Calculated properties

Formula	Symmetry	Case	Method	Result
Ga<sub>4</sub>Sc<sub>2</sub>La	#71	-	DFT-HSE06	N(E) within ~0.2 eV of E<sub>F</sub> 0.415 states/eV per atom
PdNiAuIn2	P3m1	neutral Pd-on-In antisite (next to 3 Au and 6 Pd), 30-atom cell	HSE12	N(E) within ~0.4 eV of E<sub>F</sub> 0.339 states/eV per atom
Ge<sub>3</sub>Sn<sub>2</sub>SiN<sub>8</sub>	#6	-	DFT-r2SCAN	lattice parameter a 8.159 Å; unit-cell edge length b 3.163 Å; lattice constant c 8.187 Å
CoPTe(110)	#14	12.2 Å thick	OFR2	vacuum work function 4.5 eV